* stishovite (SiO2) in P42/mnm, (110) surface, 15.0 Å film: PBE mean NN distance 1.750 Å, slab thickness between the outermost nuclei 14.38 Å, shortest interatomic distance d_min 1.679 Å
* Fe2Ni3Al5 in C2/m: PET-OMat-S (machine-learned potential) Voigt–Reuss–Hill shear modulus 82.39 GPa, E_Hill 211.9 GPa, νH 0.286, polycrystalline longitudinal elastic wave velocity vl 6.822 km s⁻¹, aggregate shear-wave velocity VS 3.734 km s⁻¹, Debye temperature from elastic constants 543.3 K